DFT results

In the lab, ZnS (cubic, F-43m) shows a thermal conductivity of 27 W/(m K) (single crystal, undoped). In the lab, unstrained ZnS (phase not stated) shows a thermal conductivity of 0.26 W/(cm K), or 26 W/(m K) (300 K). In the lab, unstrained ZnS (wurtzite, P63mc) shows a thermal conductivity of 27 W/(m K) (in the basal plane). r2SCAN meta-GGA predicts that 4H-zinc(II) sulfide (P6_3mc, #186) (uniaxial strain ∥ [0001]: +0.8%) has a mean lattice thermal conductivity at 300 K of 29.73 W/(m K), a lattice thermal conductivity across the c axis at 300 K of 30.11 W/(m K), a lattice thermal conductivity along the c axis at 300 K of 28.96 W/(m K) and a mean lattice thermal conductivity at 300 K with a single isotope of each element of 32.53 W/(m K).
r2SCAN meta-GGA gives Na2CdTe2 (P3m1) a mean lattice thermal conductivity at 300 K of 1.047 W/(m K), a lattice thermal conductivity across the c axis at 300 K of 1.239 W/(m K), a lattice thermal conductivity along the c axis at 300 K of 0.664 W/(m K) and a mean lattice thermal conductivity at 300 K with a single isotope of each element of 1.053 W/(m K).
r2SCAN meta-GGA predicts that MgZnSSe (P6_3mc, #186) (at 4 GPa) has a mean lattice thermal conductivity at 300 K of 13.05 W/(m K), a lattice thermal conductivity across the c axis at 300 K of 14.99 W/(m K), a lattice thermal conductivity along the c axis at 300 K of 9.173 W/(m K) and a mean lattice thermal conductivity at 300 K with a single isotope of each element of 13.64 W/(m K).
r2SCAN meta-GGA gives Hg2Zn4Se3Te3 (P3m1, #156) (remark: doubtful) a mean lattice thermal conductivity at 300 K of 1.319 W/(m K), a lattice thermal conductivity across the c axis at 300 K of 1.665 W/(m K), a lattice thermal conductivity along the c axis at 300 K of 0.627 W/(m K) and a mean lattice thermal conductivity at 300 K with a single isotope of each element of 1.336 W/(m K).
DFT (PBEsol) predicts that Ga2Al2AsSb3 (P3m1) (remark: doubtful) has a mean lattice thermal conductivity at 300 K of 17.69 W/(m K), a lattice thermal conductivity along the c axis at 300 K of 16.29 W/(m K) and a mean lattice thermal conductivity at 300 K with a single isotope of each element of 17.95 W/(m K).
PET-OMAD-S (machine-learned potential) gives rock-salt BaSe (Fm-3m) a mean lattice thermal conductivity at 300 K of 6.178 W/(m K) and a mean lattice thermal conductivity at 300 K with a single isotope of each element of 6.278 W/(m K).
PET-OMat-S (machine-learned potential) predicts that Sn2Ge2STe3 (R3m) (-1.5% biaxial strain in the (0001) plane) has a mean lattice thermal conductivity at 300 K of 1.137 W/(m K), a lattice thermal conductivity across the c axis at 300 K of 1.358 W/(m K), a lattice thermal conductivity along the c axis at 300 K of 0.695 W/(m K) and a mean lattice thermal conductivity at 300 K with a single isotope of each element of 1.146 W/(m K).
DFT (PBEsol) gives 2H delafossite silver aluminium oxide a mean lattice thermal conductivity at 300 K of 42.12 W/(m K), a lattice thermal conductivity across the c axis at 300 K of 46.22 W/(m K), a lattice thermal conductivity along the c axis at 300 K of 33.92 W/(m K) and a mean lattice thermal conductivity at 300 K with a single isotope of each element of 42.65 W/(m K).